## Cs4Ti3F13 [I-4m2]
r2SCAN+U results
formation energy from the elements: -3.46 eV per atom

## AgBaF5 [P-1]
DFT-r2SCAN results
formation energy from the elements: -2.49 eV per atom

## Cr2AsO6 [P312]
DFT-r2SCAN results
formation energy from the elements: -1.86 eV per atom

## Ba2Cr2N5 [C2/c]
DFT-r2SCAN results
formation energy from the elements: -0.90 eV per atom

## RbAu4In4 [I4/m]
r2SCAN+rVV10 results
formation energy from the elements: -0.27 eV per atom

## LiHoF4 [I41/a]
r2SCAN+rVV10 results
formation energy from the elements: -4.14 eV per atom

## Cs2Be2O3 [R-3m]
r2SCAN+rVV10 results
formation energy from the elements: -2.30 eV per atom

## RbMnBr3 [P63/mmc]
DFT-r2SCAN results
formation energy from the elements: -1.57 eV per atom

## Cs3CoO4 [I-42m]
DFT-r2SCAN results
formation energy from the elements: -1.33 eV per atom

## Zr7Ge2As2Te6 [R-3m]
DFT-PBE results
formation energy from the elements: -0.93 eV per atom

## Ba2YCrO6 [Fm-3m]
r2SCAN+U results
formation energy from the elements: -2.93 eV per atom

## La3Pt4Ge4 [P-4m2]
DFT-r2SCAN results
formation energy from the elements: -1.09 eV per atom

## Ba2Gd2O5 [R-3m]
DFT-r2SCAN results
formation energy from the elements: -3.26 eV per atom

## LuBC [Cmcm]
DFT-r2SCAN results
formation energy from the elements: -0.61 eV per atom

## Ti2N2BrF [P-1]
r2SCAN+rVV10 results
formation energy from the elements: -2.07 eV per atom

## CsK3Te [Pm-3m]
r2SCAN+rVV10 results
formation energy from the elements: -0.57 eV per atom